First-principles data

BaSrCaB2O6 (#8) / DFT (LDA) (remark: doubtful: it includes the strain energy of another functional's geometry) / formation energy referenced to the C2/m phases of Ba2CaB2O6 and Sr2CaB2O6 8.984 meV per atom